DFT results

When the reaction MoO2Cl2 → MoO2Cl* + Cl* (dissociative adsorption) on clean amorphous HfO₂ surface (slab area 1.19 nm² per cell) is calculated with r2SCAN+rVV10 (remark: one patch of a glass that a learned potential made), the vacuum-aligned highest occupied eigenvalue of the initial slab is -7.09 eV, the lowest unoccupied eigenvalue of the slab prior to the step (E_vac = 0) is -2.84 eV and the change in the cell's outward dipole (with the products adsorbed, from the surface before the step) is -0.12 e Å.

We ran optB88-vdW//rev-vdW-DF2 on CCO* → C2* + O* on Rh(211) (remark: the same calculation in rev-vdW-DF2 missed its lab check) and found that its activation barrier relative to the adsorbed reactant is 1.81 eV.

We ran HSE06//r2SCAN+rVV10 on the reaction H(surface) + HCl(g) → Cl(surface) + H2(g) on H-terminated Si(100)-(2×1), one H per dimer atom, after substituting Cl for 0.8 H per nm² (1.18 nm^2 surface supercell) (remark: r2SCAN+rVV10 missed its lab check on metals) and found that its cumulative average reaction energy up to this coverage, starting from zero is -0.66 eV.

When the reaction C6H6N* + H2O → aniline + OH* at a full inhibitor layer of aniline (bound by aniline + OH* → C6H6N* + H2O; 4.2 per nm²) on Cu₂O(100) with 5.6 bridging OH per 100 Å² (model for the native oxide on copper) (simulation cell cross-section 1.43 nm²) is calculated with r2SCAN+rVV10, the interatomic distance across the newly formed O–Cu bond in the relaxed product is 1.85 Å.

When a P atom (bonded to 3 H, and to Si of the surface) of intact adsorbed PH3 on dried amorphous SiO₂ surface with strained, exposed Si and a free OH density of 1.4 nm⁻² (adsorbate coverage of 0.69 per nm²) is calculated with HSE06 ΔSCF on r2SCAN+rVV10 geometries (remark: not checked against measurements; one small patch, and a learned potential made the glass; the surface is metastable, as it has a lower form), the ΔEB(P 2p3/2) relative to P bound to 3 H in PH₃(g) is 1.59 eV.

We ran scalar-relativistic CCSD(T) on a free pair of neutral boron and cobalt atoms (lowest state found, classical two-body scattering using the repulsive portion of V(R), COM collision energy) (remark: not checked against measurements) and found that its elastic momentum-transfer cross section Qm at 100 eV is 1.71 Å², its elastic momentum-transfer cross section Qm at 300 eV is 0.984 Å², its elastic momentum-transfer cross section Qm at 1000 eV is 0.436 Å² and its elastic momentum-transfer cross section Qm at 3000 eV is 0.176 Å².

We ran transition-state theory on rev-vdW-DF2//r2SCAN+rVV10 on bis(2,4-dimethylpentadienyl)ruthenium adsorbed on a full inhibitor layer of acetic acid (bound by AcOH → C2H3O2* + ½ H2; 7.6 per nm²), less one molecule per cell, on clean Ru(0001) (A = 1.57 nm², P = 10 Pa) (remark: not checked against measurements; with estimated vibrations) and found that its log10 of the fractional coverage of physisorbed or chemisorbed intact molecules in equilibrium with the gas at 250 °C, not counting reactions is -11.2.

When the H₂SO₄-assisted Si(NH₂)₂F-NHSiH₃ + H2O reaction (aqueous Si–N cleavage, silicon nitride cluster model) (microsolvated by 3 additional H2O, c(preassociated etchant) = 1 mol/L, associative path) is calculated with ωB97M-V/SMD//B3LYP-D4 (remark: this method missed its lab check), the electronic energy of the sixth intermediate relative to the separated reactants (adduct) is -134.3 kJ/mol, the electronic energy of the seventh transition state relative to the separated reactants (Si-O forms) is -123.7 kJ/mol, the electronic energy of the seventh intermediate relative to the separated reactants (adduct) is -180.8 kJ/mol, the electronic energy of the eighth transition state relative to the separated reactants (H transfer) is -183.1 kJ/mol, the electronic energy of the eighth intermediate relative to the separated reactants (adduct) is -190.9 kJ/mol and the electronic energy of the ninth transition state relative to the separated reactants (Si-N breaks) is -160.8 kJ/mol.